## reaction Rh(CH3NC(CH2)NCH3)* → Rh* + CH3NC(CH2)NCH3* on Si-terminated MnP-type RhSi(011) (axes b < a < c)
RPBE//rev-vdW-DF2 results
remark: this method puts whole depositions too far uphill
reaction energy (each species adsorbed separately): 0.72 eV